Simulation summary

compound; symmetry; system; functional; remark; result
ilmenite-type ZnSnO3 (10-11) surface; R-3, no. 148; 4.4 Å thin film; PBEsol; -; electron affinity 5.17 eV
Tl2Cu2GeTe4; Fmm2, no. 42; -; MACE-MPA-0 (machine-learned potential); without LO-TO splitting; top optical phonon 195 cm-1
Ni4AuGa3 intermetallic; P4/mmm, no. 123; -; r2SCAN; -; density of states within about 0.4 eV of the Fermi level 0.480 states/eV per atom
TaV2Fe3; P4/mmm; (101) surface, 10.7 Å film; LDA; doubtful: it includes the strain energy of another functional's geometry; surface energy 3.33 J/m2
zinc titanium fluoride ZnTiF6; Fm-3m, no. 225; -; HSE06; -; "calculated widest gap near the Fermi level 6.534 eV; calculated gap between filled and empty levels 6.534 eV"
B2 PdIn; -; substitutional Rh impurity at the In site (Rh_In), 25% Rh substitution; HSE06; -; density of states within about 0.4 eV of the Fermi level 0.480 states/eV per atom
V6FeIr intermetallic; Pm-3, no. 200; -; r2SCAN; -; volume 12.9 Å³/atom
barium gold germanide BaAuGe2; Cmcm, no. 63; -; PBEsol; -; volume 24.1 Å³/atom
silver fluoride AgF2; I4/mcm, no. 140; (101) face, 3.7 Å thin film; PBEsol; -; work function 6.78 eV
CsCaSbBr6 (11-20) surface; P312, no. 149; 3.7 Å thin film; r2SCAN; -; calculated smallest direct gap 2.524 eV
potassium bromide KBr3; R-3m, no. 166; (10-10) face, 10.7 Å thin film; HISS; -; ionization energy 7.30 eV
Ni5Ge; C2/m; -; r2SCAN; -; "lattice constant a 7.768 Å; lattice constant b 3.550 Å; lattice constant c 4.956 Å; density 9.325 g/cm³; mean distance to the nearest neighbour 2.452 Å; β of the conventional cell 107.5 °"